| compound | symmetry | case | method | remark | result |
|---|---|---|---|---|---|
| 0.25 ML O(fcc)/Ir(111)-(2×2) | - | surface Ir atom (bonded to H and 9 Ir; 1.2 Å below the adsorbate-free surface's top heavy atom) beside intact adsorbed C2H6, 0.98 nm⁻² coverage | r2SCAN+rVV10 | - | interatomic distance between bonded Ir and H atoms 2.00 Å; smallest bonded Ir–Ir distance 2.70 Å; d_max(Ir–Ir) 2.72 Å |
| the reaction CH3C(C)C(CH)CH3* → CH3C(C)CCH3* + CH* on Ru(0001) | - | - | harmonic transition-state theory on rev-vdW-DF2 | this method missed its lab check on barriers | log10 of the forward rate constant in s⁻¹ at 200 °C 4.9; log10 of the forward rate constant in s⁻¹ at 300 °C 6.4; log10 of the forward rate constant in s⁻¹ at 400 °C 7.4; log₁₀(k_−1/s⁻¹), reverse step, per site with θ = 1 for each reacting adsorbate, T = 300 °C 5.8 |
| amorphous Al2O3 with 7.2 OH/nm² | - | MoO2Cl2 adsorbed on a full inhibitor layer of dichlorodimethylsilane (bound by SiMe2Cl2 + H* → SiC2H6Cl* + HCl; 3.6 per nm²), cell footprint 1.11 nm², gas pressure set to 10 Pa | transition-state theory on rev-vdW-DF2//r2SCAN+rVV10 | not checked against measurements; one patch of a glass that a learned potential made; the slab has a lower form; with estimated vibrations | lg θeq for molecular adsorption at 400 °C, with no reactions considered -10.6 |
| gaseous TaOCl2 | - | name: dichlorooxotantalum | ωB97M-V without VV10//ωB97X-D3(BJ) | - | permanent dipole moment (PDM) 1.81 D |
| P42/nmc-phase ZrO2 whose cation sites are 12.5% Ta and whose anion sites are 6.25% N | - | 0 GPa, Zr28Ta4O60N4 quasirandom supercell, single configuration | DFT (LDA) | the same calculation in r2SCAN+rVV10 missed its lab check | tr(ε^S)/3 (static, relative) 47.5; lowest principal static κ at fixed strain 20.9; intermediate principal component of the static permittivity tensor (clamped) 52.5; largest principal static relative permittivity ε^S 69.1 |
| amorphous In-Ga oxide (In:Ga = 2:1) | - | O atom (bonded to 2 In and 1 Ga at 1.93 to 2.13 Å), defect-free, quenched sample 1 | HSE06 on r2SCAN geometries | such values missed their lab check; a learned potential made the glass | ¹⁷O quadrupolar coupling constant C_Q 5.68 MHz |
| carbon–bismuth neutral-atom pair in isolation | - | lowest electronic state found, relative to the separated-atom limit | scalar-relativistic CCSD(T) | not checked against measurements; lacks spin-orbit coupling, which matters here | interaction energy ΔE_int at 1.4 Å 7.816 eV; interaction energy ΔE_int at 1.5 Å 3.139 eV; interaction energy ΔE_int at 1.6 Å 0.239 eV; interaction energy ΔE_int at 1.8 Å -2.343 eV; interaction energy ΔE_int at 2 Å -2.725 eV |
| amorphous InGaZnO4 | - | Ga atom (bonded to 4 O; 3.24 Å from the defect) at an O vacancy holding one H (charge -1; as H on metal; the missing O was bonded to 2 In, 1 Ga and 1 Zn; nearest metals In at 1.6 Å, In at 2.0 Å, Zn at 2.2 Å, Ga at 3.3 Å and Ga at 3.4 Å) | LAK on r2SCAN geometries | such values missed their lab check; a learned potential made the glass; metals trap two of the electrons, and in HSE06 such forms are almost never as stable as charge +1 | C_Q(⁷¹Ga) 25.2 MHz |
| gas-phase reaction Cu(hfac)(cod) → Cu(hfac) + cod | - | cod: 1,5-cyclooctadiene, hfac: hexafluoroacetylacetonate | ωB97M-V//PBE0-D3(BJ) | not checked against measurements | enthalpy change for the reaction at 298 K 173.6 kJ mol⁻¹ |
| sulfur–cesium neutral-atom pair in isolation | - | lowest electronic state found, relative to the separated-atom limit | scalar-relativistic r2SCAN | not checked against measurements | interaction energy ΔE_int at 1.2 Å 79.75 eV; interaction energy ΔE_int at 1.3 Å 53.71 eV; interaction energy ΔE_int at 1.4 Å 35.61 eV; interaction energy ΔE_int at 1.5 Å 23.44 eV; interaction energy ΔE_int at 1.6 Å 15.30 eV; interaction energy ΔE_int at 1.8 Å 5.806 eV |
| substitutional C at the Pt site 4.0 Å below the Si-terminated PtSi(011) surface | - | b < a < c setting, C relaxes off-site | RPBE on rescaled rev-vdW-DF2 geometries | the same calculation in rev-vdW-DF2 missed its lab check on pure metals | E_sub (C from CH4(g) − 2 H2(g), Pt to Pt(s)) 4.21 eV |
| HfSiO4 | I41/amd | N on O's site, charge 0, spin 1/2, about Cs symmetry, nucleus: O with 1 Si at 1.63 Å and 2 Hf at 2.11 to 2.28 Å, 2.82 Å from the atom with the most spin, mean of 2 alike | PBEsol on HSE06 geometries | - | a_iso(¹⁷O) -6.85 MHz; anisotropic ¹⁷O hyperfine coupling constant b (A∥ = a + 2b) -4.82 MHz; net spin within the atom's Voronoi cell 0.030 electrons |
| the gas-phase reaction InI3 → InI2 + I | - | - | CCSD(T)//PBE0-D3(BJ) | not checked against measurements | bond dissociation enthalpy at 298 K 247.1 kJ mol⁻¹ |
| O interstitial in amorphous Ga-Zn-O (Ga:Zn = 2:1) | - | peroxide when q = 0, with d(O–Ga) = 2.04, 2.21 Å for one O, d(O–Zn) = 1.94 Å and d(O–Ga) = 2.03 Å for the other | DFT (r2SCAN) | a learned potential made the glass; not checked against measurements, and a related check on crystals missed; a single hole may be bound too weakly; one site in one model | effective Hubbard correlation energy U of the defect -0.17 eV |
| β-Si3N4 | P63/m | P on Si's site, charge +1, no free-carrier scattering, 1e20 defects/cm³ | PBEsol (partly with r2SCAN force constants) + T-matrix and Boltzmann transport | the same calculation in r2SCAN missed its lab check on dopants that give free carriers; this method makes the pure crystal's conductivity far too high | average phonon-defect relaxation rate 1/τ at 2 THz, mass mismatch only 0.0017 ns⁻¹; average phonon-defect relaxation rate 1/τ at 3 THz, mass mismatch only 0.011 ns⁻¹; average phonon-defect relaxation rate 1/τ at 4 THz, mass mismatch only 0.026 ns⁻¹; average phonon-defect relaxation rate 1/τ at 6 THz, mass mismatch only 0.21 ns⁻¹; average phonon-defect relaxation rate 1/τ at 8 THz, mass mismatch only 0.62 ns⁻¹; average phonon-defect relaxation rate 1/τ at 12 THz, mass mismatch only 0.85 ns⁻¹ |
| diamond cubic Si | Fd-3m | Au on Si's site next to interstitial O, charge -1, atom: Au with 4 Si at 2.36 to 2.39 Å and 1 O at 2.89 Å, part of the defect | r2SCAN ΔSCF | such values missed their lab check, which had only other elements; the reference defect: the ground state's spin is unsure; one k-point can split like atoms by about 0.3 eV; the frozen core may make Au's shifts too large; less sure, as charge may have moved towards the hole | ΔEB(Au 4f) relative to Au_Si (q = -1) 0.14 eV; final-state screening term in ΔEB(Au 4f) relative to Au_Si(q = -1) 0.12 eV |
| amorphous mixed oxide of indium, gallium and zinc in the atomic proportions 2:2:1 | - | In atom (bonded to 6 O; 2.86 Å from the defect) at interstitial H (charge +1; as a hydroxyl; nearest metals Ga at 2.4 Å, Zn at 2.5 Å, Ga at 2.5 Å, Ga at 2.8 Å and In at 2.9 Å) | DFT (r2SCAN) | such values missed their lab check, which had only other elements; a learned potential made the glass; includes a lasting rearrangement of the glass | ¹¹⁵In NMR quadrupolar coupling parameter C_Q 217 MHz; EFG tensor asymmetry 0.38 |
| the gas-phase dissociative electron attachment e⁻ + SnMe3(NMe2) → SnMe2(NMe2) + CH3⁻ | - | - | PBE0-D3(BJ)//ωB97X-D3(BJ) | not checked against measurements | thermochemical threshold at 0 K 2.77 eV |
| N on O's site in a stack of monoclinic ZrO2(010) between TiN(001) electrodes with 5.5 more O per nm² | - | 7.3 Å from the electrode's outer plane at interface 1, in the monoclinic ZrO2, at a site bonded to 3 Zr, 9.2×10¹³ per cm² | hybrid DFT (HSE06) | one site in one model | q at EF of the electrode -1 e; Bader electron transfer from the defect to the electrode -0.38; shortest interatomic distance from the N atom to a bonded neighbor, Zr 1.98 Å; nitrogen Bader charge -1.64 e |
| polar Pca2₁ Hf0.5Zr0.5O2 with cation-site fractions of 3.12% Lu and 3.12% Ta | - | no applied stress, one quasirandom Hf15Zr15LuTaO64 supercell, single-domain homogeneous reversal by way of the T phase (P4_2/nmc) | DFT-PBEsol | not checked against measurements | energy barrier for polarization reversal 56.9 meV per formula unit; ΔE(reversed − initial), same dopant site occupancy -0.6 meV per formula unit; c-axis spontaneous polarization, half the polarization change on switching 54.3 μC/cm2 |
| amorphous mixed oxide of indium, gallium and zinc in the atomic proportions 2:1:3 | - | O atom (bonded to 2 Ga and 2 Zn at 1.84 to 2.08 Å), pristine, quenched model 1 | LAK on r2SCAN geometries | such values missed their lab check; a learned potential made the glass | ¹⁷O quadrupolar coupling constant C_Q 1.87 MHz |
| gaseous InF3(CO) | - | name: carbonyltrifluoroindium | ωB97X-D3(BJ) | - | distance from the indium centre to a ligand fluorine atom 1.934 Å; In–C separation 2.509 Å; ∠C–In–F 94 degrees; θ(F–In–F) 119 degrees |
| Si dangling bond with three Si back-bonds in the near-interface region of Si(001) covered by HfO2 | - | 0.7 Å into the Si from interface 2, the lower (001) face of Si against HfO2, total charge 0, reaction: Si• + HCl → Si-Cl + H | RPBE | one path at one site in one model; the released atom ends up bonded, not free; not checked against measurements | formation energy of the initial state from the neutral dangling bond and gas-phase HCl 1.07 eV; energy of the transition state with respect to the neutral dangling bond plus free HCl 1.07 eV; ΔE of reaction, isolated reactants to isolated products 1.03 eV |
| [AuCl(H2O)3]²⁺(aq) ⇌ [AuCl(OH)(H2O)2]⁺(aq) + H⁺(aq) | - | - | LC-ωPBE-D3(BJ)/SMD//B3LYP-D4 with no outer waters and a literature proton hydration energy | the same calculation in ωB97M-V/SMD missed its lab check; the method's mean absolute error on like measurements is 4.1 log units | dissociation constant (pKa, 25 °C) -13.3 |